DFT results

[BEEF-vdW] (110) AgCo₅Ti₄ surface (#123), 4.2-Å-thick slab (remark: doubtful: it includes the strain energy of another functional's geometry): surface energy γ = 1.80 J/m²
[HSE06 hybrid DFT] half-Heusler TaCoSn (F-43m), (110) surface, 4.2 Å film (remark: doubtful: it includes the strain energy of another functional's geometry): surface energy γ = 2.22 J/m²
[LDA+U] (010) AlNi₂Hf₂Sb surface (#122), 10.5-Å-thick slab (remark: doubtful: it includes the strain energy of another functional's geometry): surface energy γ = 2.17 J/m²
[PET-OMAD-S (machine-learned potential)] (110) low-cristobalite aluminum phosphate surface, 10.2-Å-thick slab: surface energy γ = 0.90 J/m²
[GGA-PBEsol] (101) AuPtCa₄ surface (#123), 12.1-Å-thick slab: surface energy γ = 0.50 J/m²
[GGA-PBEsol] (100) SnPtTe surface (#29), 9.7-Å-thick slab: surface energy γ = 0.90 J/m²
[PET-MAD-S 1.6 (machine-learned potential)] (010) SnY₄Te₄ surface (#12), 8.6-Å-thick slab: surface energy γ = 0.79 J/m²
[HSE06 hybrid DFT] HfAuIn (P-6m2), (11-20) surface, 7.0 Å film (remark: doubtful: it includes the strain energy of another functional's geometry): surface energy γ = 1.36 J/m²
[r2SCAN meta-GGA] Nb2WTiO8 (Cmmm), (010) surface, 10.3 Å film: surface energy γ = 1.13 J/m²
[BLYP] (110) Ru₃Ti₂Y surface (#123), 8.8-Å-thick slab (remark: doubtful: it includes the strain energy of another functional's geometry): surface energy γ = 1.51 J/m²
[HISS] (001) SnPdBa surface (#198), 7.1-Å-thick slab (remark: doubtful: it includes the strain energy of another functional's geometry): surface energy γ = 0.77 J/m²
[DFT-LDA] (10-10) AgPt₈ surface (#162), 8.3-Å-thick slab (remark: doubtful: it includes the strain energy of another functional's geometry): surface energy γ = 2.56 J/m²
[GGA-PBEsol] (010) FrAsH surface (#12), 11.5-Å-thick slab: surface energy γ = 0.34 J/m²
[PET-OMat-S (machine-learned potential)] (100) NiLa₃ surface (#62), 3.5-Å-thick slab: surface energy γ = 0.94 J/m²
[GGA-PBEsol] (001) Hf₂Sb surface (#139), 14.2-Å-thick slab: surface energy γ = 2.50 J/m²
[HSE12s] (10-10) In₂Ti₆N surface (#164), 5.1-Å-thick slab (remark: doubtful: it includes the strain energy of another functional's geometry): surface energy γ = 1.74 J/m²
[r2SCAN meta-GGA] Ru3B (Cmcm), (110) surface, 13.3 Å film: surface energy γ = 3.53 J/m²
[GGA-PBEsol] (010) rubidium ozonide surface (#14), 11.3-Å-thick slab: surface energy γ = 0.10 J/m²
[SOGGA] (100) Sc₅AsTe₅ surface (#12), 6.0-Å-thick slab (remark: doubtful: it includes the strain energy of another functional's geometry): surface energy γ = 1.12 J/m²
[optB88-vdW] (11-20) WTaCN surface (#187), 7.3-Å-thick slab (remark: doubtful: it includes the strain energy of another functional's geometry): surface energy γ = 3.38 J/m²
[r2SCAN+D3(BJ)] WZnAl2 (I-4m2), (100) surface, 3.7 Å film: surface energy γ = 2.60 J/m²
[r2SCAN meta-GGA] (10-10) BiBa₂I surface (#166), 13.1-Å-thick slab: surface energy γ = 0.64 J/m²
[SOGGA] (110) Ru₅Nb₂Ti₃ surface (#123), 8.7-Å-thick slab (remark: doubtful: it includes the strain energy of another functional's geometry): surface energy γ = 2.74 J/m²
[DFT-LDA] (100) CsHO surface (#62), 4.4-Å-thick slab (remark: doubtful: it includes the strain energy of another functional's geometry): surface energy γ = 0.22 J/m²
[PET-OMat-S (machine-learned potential)] Ba2Pt2Al (R-3m), (10-10) surface, 5.0 Å film (remark: doubtful: the cells may differ in a second way, such as a distortion that only some of them made, so their differences needn't come from the stated change): surface energy γ = 0.61 J/m²
[SevenNet-l3i5 (machine-learned potential)] (110) OsAcRb₂O₆ surface (#225), 12.3-Å-thick slab: surface energy γ = 0.70 J/m²
[GGA-PBEsol] (10-10) Eu₂PBr surface (#166), 3.6-Å-thick slab: surface energy γ = 0.88 J/m²
[GGA-PBEsol] (010) ZnBeS₂ surface (#8), 3.6-Å-thick slab: surface energy γ = 0.47 J/m²
[r2SCAN+D3(BJ)-ATM] (100) TcSrO₃ surface (#12), 12.2-Å-thick slab: surface energy γ = 0.62 J/m²
[HSE12s] (110) Ga₂PdMn surface (#123), 5.9-Å-thick slab (remark: doubtful: it includes the strain energy of another functional's geometry): surface energy γ = 0.68 J/m²
[r2SCAN meta-GGA] (110) AlCoMn₂ surface (#99), 4.0-Å-thick slab: surface energy γ = 1.71 J/m²
[r2SCAN+rVV10] Mg2AgInSe4 (Cm), (010) surface, 6.4 Å film: surface energy γ = 0.55 J/m²